r²SCAN predicts that the (10-1) surface of Ti3ON in C2/m has a workfunction of 3.22 eV.
r²SCAN predicts that the tungsten silicide W2Si in I4/mcm, No. 140 (slab: large) has a meta-GGA (r2SCAN) adsorption energy for *F of -1.732 eV.
r²SCAN gives F_i in MoPd12 intermetallic in Im-3, No. 204 an interstitial fluorine binding energy of 0.46 eV, a volume occupied by a single inserted F atom of 11.7 Å^3 and a difference in total cell magnetic moment (with minus without one interstitial F atom) of 0.00 Bohr magnetons.
r²SCAN predicts that Ca2Mg2Zn15 intermetallic in R-3m, No. 166 has a shear elastic modulus of 43 GPa and a Young's modulus of elasticity of 109 GPa.
r²SCAN predicts that the barium platinum titanium oxide Ba8PtTi7O24 in P3m1, No. 156 (non-spin-polarized) has a ρ_calc of 6.26 g/cm3 and a crystal binding energy relative to isolated atoms of 6.28 eV atom⁻¹.
PBEsol predicts that Hf2CN in R-3m has a bulk modulus of 266 GPa.
r²SCAN predicts that HfMoTc2 in Fm-3m has a surface energy γ of the lowest-energy face in its most stable termination of 2.73 J/m² and a work function of the most stable termination of the lowest-energy surface of 4.44 eV.
r2SCAN+rVV10 predicts that the (100) surface plane of K3 Sb1 Te3 in P2_13, No. 198 has a depth of the conduction band minimum below the vacuum level in semilocal DFT of 2.55 eV and a VBM depth below vacuum (semi-local functional) of 4.51 eV.
r²SCAN predicts that a neutral O vacancy in SnGeO4 in I41md has a vacancy-induced change in total magnetic moment of 0.00 Bohr magnetons.
r²SCAN predicts that the (10-10) surface plane of hafnium germanide Hf5Ge3 in P6_3/mcm, No. 193 has an adsorption energy of intact CH4 (r²SCAN) of -0.14 eV.
r²SCAN predicts that YCu5 intermetallic in F-43m, No. 216 has a ρ_calc of 7.95 g/cm3, a crystal binding energy relative to isolated atoms of 4.10 eV atom⁻¹ and a DOS at EF of 0.568 per eV per atom.
r²SCAN predicts that BOYS (Sr3Y(BO3)3) in R-3, No. 148 has a formation energy from the elements of -3.18 eV atom⁻¹.